First-principles data

Compound & Space group & Case & Method & Remark & Result \\
\hline
amorphous SiO2 with 4.1 OH per nm² & - & reaction O-H* + O-SiPh(OMe)2* → (O)2SiPh(OMe)* + MeOH (later ligand exchange; following O-H* + SiPh(OMe)3 → O-SiPh(OMe)2* + MeOH; the grafted Si is bonded to one O of the surface), 1.45 nm² cell & RPBE//r2SCAN+rVV10 & not checked against measurements; one patch of a glass that a learned potential made & reaction energy to separated products at the most favorable site found 0.03 eV \\
elementary step CHCHCC(C)O* + * → CCHCC(C)O* + H* on Ir(211) & - & - & rev-vdW-DF2 & not checked against measurements & reaction energy relative to isolated adsorbed species, without coadsorbate interactions -0.03 eV \\
bare RuAl(110) & - & C atom (in C6H15NSi; bonded to 3 H and C; one of 4 alike) of reacted SiH3(NiPr2) (split into C6H15NSi (on Al and Ru) and 2 × H (on Ru)), coverage 1.00 per nm² & r2SCAN on r2SCAN+rVV10 geometries & other products may be lower; the hole is probably overscreened in this small cell; a charge-transfer final state, so the main line may lie higher & QTAIM charge of C in the presence of the core hole, including the hole's charge -1.10 e; core-hole-induced increase in the adsorbate's Bader electron count (overestimates CT) 0.56 \\
free-standing (011) slab of monoclinic (P21/c) Hf₀.₅Zr₀.₅O₂ with 8 cation layers & - & 3 H₂O adsorbed on each side of the slab per 38 Å² cell, alternating Hf and Zr cation planes & r2SCAN+rVV10 & not checked against measurements & σ_surf along the 5.11 Å cell vector (tension-positive convention) 0.17 N/m; surface stress f⊥ (perpendicular to the 5.11 Å cell edge, positive for tension) -0.03 N/m; absolute value of the shear surface stress τxy with x parallel to the 5.11 Å lattice vector 0.27 N/m \\
gas-phase dissociative ionization e⁻ + NbO(OMe)2 → Nb(OMe)2 + O⁺ + 2 e⁻ & - & - & r2SCAN-D4//ωB97X-D3(BJ) & not checked against measurements & thermodynamic threshold energy at 0 K 20.99 eV \\
bare (0001)-oriented ruthenium surface & - & surface Ru atom (bonded to 9 Ru; level with the surface's top heavy atom; one of 16 alike) & r2SCAN ΔSCF on r2SCAN+rVV10 geometries & - & ruthenium 3d5/2 electron binding energy below the Fermi level after calibration against a single experimental peak 279.65 eV; ΔEB(Ru 3d5/2) relative to the substrate line -0.34 eV; initial-state contribution to the substrate-referenced ruthenium 3d5/2 binding-energy shift -0.27 eV; Ru 3d5/2 core-level shift from the substrate line (final-state part only) -0.07 eV \\
wurtzite-structure Al₀.₆₇Sc₀.₃₃N with 4.17% of its cation sites occupied by B & - & unstressed, disorder represented by a single Al₃₀Sc₁₆B₂N₄₈ quasirandom cell & HSE06 hybrid DFT & - & basal-plane static dielectric constant at fixed strain 9.53; ε∥(0) for E ∥ c at fixed strain 14.70 \\
product complex of the gas-phase ligand exchange Rh(acac)(cod) + SiH2Cl2 → Rh(cod)Cl + SiH2ClOC(CH3)(CHC(CH3)(O)) & - & singlet; acac: acetylacetonate, cod: 1,5-cyclooctadiene & ωB97X-D3(BJ) & - & entropy with respect to the infinitely separated reactants (298 K, 1 bar) -175.8 J/(mol K); internuclear distance R(Rh–Cl) of the additional bond between the two reactant fragments 2.45 Å; bond order (Mayer) of the additional Rh···Cl bonding interaction between the reactants 0.44; Hirshfeld partial charge summed over the first reactant's atoms 0.30 e \\
CoAl & Pm-3m & free-standing 0.8 nm thick (110) film, 4 atomic layers, with 8.9 O atoms/nm² adsorbed in an ordered layer on the top face, 300 K, current along [1-10] & DFT (PBEsol) & not checked against measurements & Sharvin conductance per unit width with EF shifted by -0.2 eV 4.44 G₀/nm; Sharvin conductance per unit width with EF shifted by -0.1 eV 4.13 G₀/nm; Sharvin conductance per unit width with EF shifted by +0.1 eV 3.27 G₀/nm; Sharvin conductance per unit width with EF shifted by +0.2 eV 3.24 G₀/nm \\
tetragonal (P42/nmc) Hf₀.₂₅Zr₀.₇₅O₂ doped with 6.25 at.% Ce (cation basis) & - & unstressed, disorder represented by a single Zr₂₃Hf₇Ce₂O₆₄ quasirandom cell & HSE06 hybrid DFT & the same calculation in r2SCAN+rVV10 missed its lab check & mean static dielectric constant at fixed strain 57.1; smallest principal static relative permittivity, strain-clamped 19.3; median principal value of the static relative permittivity tensor, constant strain 75.3; largest eigenvalue of the static dielectric tensor at fixed strain 76.6 \\
amorphous TiO₂ surface bearing 4.1 OH groups per nm² & - & reaction O-[C4H12NSi]* + Hf(NMe2)4 → O-Hf(NMe2)3* + [C4H12NSi]NMe2* (Hf(NMe2)4 = tetrakis(dimethylamido)hafnium) at a full inhibitor layer of bis(dimethylamino)dimethylsilane (bound by SiMe2(NMe2)2 + H* → SiC4H12N* + C2H7N; 2.0 per nm²), less one molecule per cell,, 1.46 nm² slab cell, gas phase at 10 Pa & transition-state theory on rev-vdW-DF2//r2SCAN+rVV10 & not checked against measurements; from a constrained structure, not a true saddle; one patch of a glass that a learned potential made; the product can fall back, so it assumes a further step that takes 1 s; the true top may be higher; with estimated vibrations & base-10 logarithm of the per-site net rate in s⁻¹ at 150 °C, assuming no competing reactions -8.6; base-10 logarithm of the per-site net rate in s⁻¹ at 250 °C, assuming no competing reactions -9.7; base-10 logarithm of the per-site net rate in s⁻¹ at 350 °C, assuming no competing reactions -11.2 \\
missing O atom near the interface of amorphous HfO₂ with amorphous SiO₂ & - & 2.0 Å into the amorphous HfO2 from interface 1, total charge +2, reaction: H in the O vacancy + H on a nearby anion → the vacancy + H2 & r2SCAN meta-GGA & one path at one site in one model; may include a change elsewhere in the stack; not checked against measurements & activation energy of the forward reaction 0.91 eV; reverse barrier 0.13 eV; reaction energy ΔEr (EFS − EIS) 0.78 eV \\
monoclinic P21/c Hf₀.₅Zr₀.₅O₂ doped with 6.25% Si on the cation sites & - & unstressed, disorder represented by a single Hf₁₅Zr₁₅Si₂O₆₄ quasirandom cell & r2SCAN+rVV10 & - & Q_Bader(Si), mean 3.29 e; Q_Bader(Hf), mean 2.72 e; Q_Bader(Zr), mean 2.68 e; Q_Bader(O), mean -1.37 e \\
fragmentation of an isolated B(CF₃)Cl₂ molecule into BCl₂⁻ and CF₃ upon electron attachment & - & - & r2SCAN-D4//ωB97X-D3(BJ) & not checked against measurements & thermodynamic threshold energy at 0 K 2.84 eV \\
MoSF⁻(g) → MoS⁻(g) + F(g) & - & - & ωB97M-V//ωB97X-D3(BJ) & not checked against measurements; a ground state's spin is unsure & energy change on dissociation at 0 K 5.82 eV \\
one Na atom on free-standing monolayer 1T-PtS2 with one S vacancy in the upper face & - & where it lands from above, in a periodic sheet of 47 atoms & HSE06+rVV10 on r2SCAN+rVV10 geometries & - & highest occupied molecular orbital (HOMO) energy with respect to the vacuum on the atom's side of the sheet -5.30 eV; LUMO energy referenced to vacuum at the atom-bearing face -4.29 eV \\
rhodium metal (Rh) & Fm3̄m, no. 225 & P at a vacancy trap site, equilibrated vacancies, P_P2 = 1 bar, provided no compound phase forms & RPBE on rescaled r2SCAN geometries & not checked against measurements; it has a very soft mode at the vacancy, so its vibrations are rough; beyond the dilute limit, so only a formal value & common logarithm of the equilibrium P-to-host atom ratio in solid solution at 100 °C 9.0; common logarithm of the equilibrium P-to-host atom ratio in solid solution at 400 °C 3.9; common logarithm of the equilibrium P-to-host atom ratio in solid solution at 800 °C 1.7 \\
amorphous oxide with a metal composition of In:Ga:Zn = 1:1:2 & - & Ga atom (bonded to 5 O; 3.99 Å from the defect) at an O vacancy (charge 0; the missing O was bonded to 1 Ga and 2 Zn; nearest metals Ga at 1.5 Å, Zn at 1.6 Å, Zn at 2.0 Å, Zn at 3.5 Å and Zn at 3.6 Å) & r2SCAN meta-GGA & not checked against measurements; a learned potential made the glass; with the core hole its sign may differ & initial-state chemical shift of the Ga 1s binding energy from its mean in the defect-free film -0.05 eV; Ga 1s BE shift (initial state only, same atom, defective minus pristine) -0.04 eV \\
the gas-phase dissociation C2H5Cl → C2H5 + Cl & - & parent molecule: chloroethane & PBE0-D3(BJ)//ωB97X-D3(BJ) & not checked against measurements & BDE at 0 K 3.54 eV \\
elimination of a neutral Zn atom from gaseous Zn(CF₃)⁻ to form CF₃⁻ & - & - & ωB97M-V//ωB97X-D3(BJ) & not checked against measurements & energy change on dissociation at 0 K 0.69 eV \\
thermal ALD of TiSi2 on Si-terminated C49-TiSi2(021) (axes a < c < b) from Ti(N(CH3)2)4, then SiH3N(CH3)2 & - & doses: 10 Pa for 2 s then 100 Pa for 10 s, with 5 s purges & a mean-field microkinetic model on optB88-vdW//rev-vdW-DF2 (worse than guessing on published processes) & this model missed its lab check; the model has no sink for the precursor's carbon, so any that stays limits growth; no growth of TiSi2, with solid Si3N4 favoured; that may be false, as this functional puts deposition too far uphill & net areal density of Si atoms added per cycle at 200 °C 0.00 atoms/nm²; net areal density of Ti atoms added per cycle at 200 °C 0.00 atoms/nm²; net areal density of Si atoms added per cycle at 300 °C 0.00 atoms/nm²; net areal density of Ti atoms added per cycle at 300 °C 0.00 atoms/nm² \\
monoclinic hafnia & - & Ru substitutional on Hf, charge -3, spin 1/2, about C1 symmetry, nucleus: Ru with 4 O at 2.02 to 2.13 Å and 1 Hf at 2.67 Å, part of the defect and with the most spin & r2SCAN on HSE06 geometries & not checked against measurements; this charge is never the stable one & CQ(¹⁰¹Ru) -160 MHz \\
non-crystalline Si₃N₄ with 4.3 surface NH₂ and 4.3 surface NH per square nanometer & - & reaction N-H* + WCl5 → N-WCl4* + HCl, 1.16 nm² slab cell, gas phase at 10 Pa & transition-state theory on HSE06-D3(BJ)//r2SCAN+rVV10 & r2SCAN+rVV10 missed its lab check on sticking probabilities; includes a surface proton's move; its edge-sharing tetrahedra may be unusually reactive; one patch of a glass that a learned potential made; other bonds change too; the slab has a lower form & base-10 logarithm of the per-site net rate in s⁻¹ at 150 °C, assuming no competing reactions 3.4; base-10 logarithm of the per-site net rate in s⁻¹ at 250 °C, assuming no competing reactions 4.1; base-10 logarithm of the per-site net rate in s⁻¹ at 350 °C, assuming no competing reactions 4.0; base-10 logarithm of the per-site net rate in s⁻¹ at 450 °C, assuming no competing reactions 4.0 \\
single gas-phase pair of neutral Cr and Cu atoms & - & energies in the center-of-mass system, collision at zero impact parameter, lowest state found & scalar-relativistic r2SCAN & not checked against measurements & internuclear separation at closest approach for E = 1000 eV 0.520 Å; internuclear separation at closest approach for E = 3000 eV 0.3647 Å \\
monoclinic ZrO2 & P21/c & F on O's site next to a vacancy of O, charge 0, spin 1/2, on the O site with 4 Zr at a mean 2.21 Å and the O site with 3 Zr at a mean 2.09 Å, about C1 symmetry, nucleus: Zr with 5 O at 2.11 to 2.23 Å and 1 F at 2.23 Å, with the most spin & DD-PBE0 on HSE06 geometries & - & Voronoi atomic spin population ρ 0.400 electrons \\
amorphous oxide with a metal composition of In:Ga:Zn = 2:1:1 & - & Ga atom (bonded to 4 O at 1.83 to 1.87 Å), sample 7, generated by quenching, no defect introduced & LAK on r2SCAN geometries & such values missed their lab check; a learned potential made the glass; the sign means little, as η is near 1 & nuclear quadrupole coupling constant C_Q of ⁷¹Ga 7.2 MHz \\
polar orthorhombic ZrO₂ whose cation sites are 6.25% Ga and 6.25% Sc, with 3.12% of the O sites vacant to compensate & - & at zero stress, single quasirandom Zr₂₈Ga₂Sc₂O₆₂ supercell without domain walls, tensor axes: 1 long axis, 3 along P (P = 0 in fluorite) & r2SCAN meta-GGA & not checked against measurements; the polar phase is strongly distorted & C44 57 GPa; C55 44 GPa; C66 70 GPa \\
gas-phase protolysis Ru(EtCp)2 + HCl → Ru(EtCp)Cl + EtCpH & - & EtCpH: 1-ethylcyclopentadiene & transition-state theory with Eckart tunneling on ωB97M-V//ωB97X-D3(BJ) & this method missed its lab check on rates & common logarithm of the limiting high-pressure reaction probability per collision at 100 °C -23.6; common logarithm of the limiting high-pressure reaction probability per collision at 200 °C -19.2; common logarithm of the limiting high-pressure reaction probability per collision at 300 °C -16.5; common logarithm of the limiting high-pressure reaction probability per collision at 400 °C -14.7 \\
layered hexagonal (held flat) Al0.75Sc0.25N with Be on 12.5% of the cation sites and compensating vacancies on 4.17% of the N sites & - & stress-free, one quasi-random Al30Sc12Be6N46 cell & DFT (PBEsol) & not checked against measurements & a-axis lattice constant 3.377 Å; c 4.207 Å \\
single Ta atom on S-deficient freestanding monolayer 1T-ZrS₂, one S atom removed from the top surface & - & - & r2SCAN+rVV10 & this method missed its lab check; may not be converged & ETS − E_free atom for penetration through the sheet -3.99 eV; relative energy of the pass-through transition state (zero: Ta atom in its bulk) 4.32 eV; energy difference between the penetration transition state and an adatom on the pristine sheet, positive if the transition state is higher 1.80 eV \\
ferroelectric LiNbO3 & R3c & N on O's site & r2SCAN with HSE06 band edges & the host's gap is unsure; this method missed its lab check & (−/4+) CTL above the VBM 2.22 eV; (−/4+) CTL below the CBM 2.81 eV \\
tricarbonyl(1,3-cyclohexadiene)ruthenium adsorbed on Mo(110), with half a layer of O in threefold hollows (2×1) & - & coverage 0.89 per nm², intact & rev-vdW-DF2 & at best metastable, as a reacted form is lower in r2SCAN+rVV10 & shortest C-Mo bond length between adsorbate and surface 2.17 Å \\